NaCl-type Al0.67Sc0.33N with 2.08% Mg and 2.08% Ti substitution on the cation sublattice (zero stress, one Al30Sc16TiMgN48 special quasirandom structure (SQS)) was studied in HSE06 on r²SCAN+rVV10 geometries (remark: this method missed its lab check), where its theoretical bandgap energy (counting any defect levels) equals 2.21 eV.

Within HSE06 on r²SCAN+rVV10 geometries, polar orthorhombic ZrO2 (space group 29) with cation-site Sr at 3.12% and compensating O vacancies on 1.56% of the O sublattice ((001) film, -2% biaxial strain, Zr31SrO63 SQS cell, homogeneous polarization switching with polar and spacer layers interchanged) is found to have a theoretical bandgap energy (at the transition state) of 5.25 eV.